First-principles data

## cubic Cu (Fm-3m), randomly placed I atoms on Cu sites, 5.8 defects per 100 lattice sites, static lattice, directionally averaged
r2SCAN + Kubo-Greenwood on PBEsol geometries results
remark: the lattice partly rebuilt itself on relaxing; a cell changed shape, which a film might not allow; not fully relaxed
residual resistivity: 50.7 μΩ cm
residual resistivity per defect concentration: 8.8 μΩ cm per % of sites

## single-layer NbOI2 sheet with the NbOI2-type lattice, biaxial strain ε = +1%, uniform polarization switching, fixed cell
HSE06 on r2SCAN+rVV10 geometries results
remark: not checked against measurements; not at this method's own saddle
switching barrier: 66.19 meV per 8-atom cell

## the transition state of the gas-phase ligand exchange SnCl4 + BBr3 → SnBrCl3 + BBr2Cl, singlet path
ωB97X-D3(BJ) results
B-Cl distance (forming bond): 1.95 Å
B-Cl Mayer bond order (forming bond): 0.82

## wurtzite AlN (P63mc), Al on N's site, net spin 1 μB at charge +3 and 0 μB at charge +2, in a metastable form at charge +2
DD-r2SCAN results
remark: one charge is never the lowest (negative U); a lower electronic state was found; such barriers missed their lab check, and real ones can be far lower
Marcus capture barrier (electron capture at charge +3): 2.00 eV
classical capture barrier from the configuration-coordinate curves (hole capture at charge +2): 1.74 eV
Marcus capture barrier (hole capture at charge +2): 1.40 eV

## Sn at the coincidence interface of Ir(111) with Ti-terminated TiN(111), one solute atom per 1.02 nm², matched at 16:13 surface cells, rotated by 13.9°, TiN strained by 0.8% and 0.8%
r²SCAN results
remark: this method missed its lab check; an idealized interface, with no sites tried inside the TiN; the conductor would break within itself first
Rice-Wang change in the work of separation per solute atom (negative if embrittling) (solute on the TiN fracture surface): -1.13 eV
change in the work of separation per area (solute on the TiN fracture surface): -0.18 J/m²

## amorphous Ga-Zn oxide (Ga:Zn = 5:1), O atom (bonded to 3 Ga; 3.65 Å from the defect) at interstitial H (charge -1; as a hydroxyl; nearest metals Ga at 2.2 Å, Zn at 2.5 Å, Ga at 2.5 Å, Ga at 2.7 Å and Ga at 3.1 Å)
r²SCAN results
remark: not checked against measurements; a learned potential made the glass; metals trap two of the electrons; includes a lasting rearrangement of the glass; without the cell's charged background, about 0.2 eV higher per unit of positive charge; with the core hole its sign may differ
initial-state O 1s binding-energy shift (relative to its element's mean in the defect-free film): -0.56 eV
initial-state O 1s binding-energy shift (relative to the same atom without the defect): -0.30 eV

## tetragonal PbTiO3 (P4mm), interstitial Mo
DD-RSH-CAM results
remark: a lower state may be missing; less sure for a partly filled d or f shell; a charge may not be stable; this method missed its lab check
transition level above valence band (+2/+1): 2.63 eV
transition level below conduction band (+2/+1): 1.23 eV
transition level above valence band (+1/0): 2.78 eV
transition level below conduction band (+1/0): 1.08 eV

## cyclo[CCH(O)CH2CH2CCHCH2CH2](ads) + O(ads) → cyclo[CCCH2CH2CCH(O)CH2CH2](ads) + OH(ads) on Ir(100)
r2SCAN+rVV10//rev-vdW-DF2 results
remark: the same calculation in rev-vdW-DF2 missed its lab check
activation barrier from the separately adsorbed reactants: 1.04 eV

## zinc-blende GaAs (F-43m), O on As's site next to Se on As's site, charge +1, spin 1/2, about Cs symmetry
PBEsol on HSE06 geometries results
remark: this charge is never the stable one
net spin on all the As atoms: 0.33 electrons
net spin on all the Ga atoms: 0.54 electrons
net spin on all the O atoms: 0.08 electrons
net spin on all the Se atoms: 0.05 electrons

## reaction Ni(dmap)2* → Ni(CH3N(CH3)CH2C(CH3)O)(dmap)* + H* on Ni(111), dmap: 1-dimethylamino-2-propoxide
harmonic transition-state theory on rev-vdW-DF2 results
remark: this method missed its lab check on barriers
log10 of the forward rate constant in s⁻¹ (200 °C): 7.4
log10 of the forward rate constant in s⁻¹ (300 °C): 8.6
log10 of the forward rate constant in s⁻¹ (400 °C): 9.5
log10 of the backward rate constant in s⁻¹ (300 °C, per site at unit coverages): 4.6
log10 of the reaction probability per collision from the gas (300 °C): 0.0

## amorphous GaZnO_x (Ga/Zn = 1/2), Zn atom (bonded to 3 O; 3.89 Å from the defect) at interstitial H (charge +1; as a hydroxyl; nearest metals Zn at 2.3 Å, Zn at 2.4 Å, Ga at 2.6 Å, Zn at 2.7 Å and Zn at 3.1 Å)
r²SCAN results
remark: such values missed their lab check; a learned potential made the glass; includes a lasting rearrangement of the glass
quadrupole coupling C_Q of ⁶⁷Zn: 52.7 MHz
field-gradient asymmetry η: 0.51

## Al(C2H5)Cl2 adsorbed on Al-terminated Ni2Al3(10-11)
detailed balance with unit sticking on RPBE//rev-vdW-DF2 results
remark: the same calculation in rev-vdW-DF2 missed its lab check on binding energies
log10 of the desorption rate constant in s⁻¹ (200 °C): 1.4
log10 of the desorption rate constant in s⁻¹ (300 °C): 4.2
log10 of the desorption rate constant in s⁻¹ (400 °C): 6.1

## bare, unpassivated (001) surface of the C54 polymorph of TiSi2, Cl atom (bonded to Ti of the surface) of reacted SiMeCl3 (split into CH3Cl2Si (on Si and Ti) and Cl (on Ti)), θ = 0.64 nm⁻²
PBEsol ΔSCF on r2SCAN+rVV10 geometries results
remark: its lab check passed, but had no case like this; the thin slab distorts; the surface is metastable, as it has a lower form; other products may be lower
core-level Cl 2p3/2 binding energy (from the Fermi level, calibrated to one measured line): 198.24 eV

## rock salt AlN with Be on 16.7% of the cation sites and Zr on 16.7% of the cation sites, stress-free, one quasi-random Al32Be8Zr8N48 cell
r2SCAN+rVV10 results
remark: this method missed its lab check
energy relative to the wurtzite phase: 241.6 meV per formula unit

## Ta(110) with 0.8×10¹⁴ cm⁻² F adsorbed on the terrace, etch step *Ta + *F → TaF(g) (the Ta is an adatom, and takes F from the terrace), A = 1.23 nm² per surface cell
RPBE//r2SCAN+rVV10 results
remark: not checked against measurements
reaction energy (to the adsorbed products, before desorption): -0.10 eV

## outward diffusion of N at the Al/Ir-terminated IrAl(110) surface, the most weakly bound atom of an adsorbed layer of 5.9 N atoms/nm² (3 per cell), with the others left on the surface, from its most stable site up to 2.15 Å deep to that on the surface
RPBE on rescaled rev-vdW-DF2 geometries results
remark: not checked against measurements; the layer reconstructs the surface, and other reconstructions may be lower; a lower route may have been missed; the saddle leads to a state with another adatom moved
overall barrier (without zero-point energy): 0.59 eV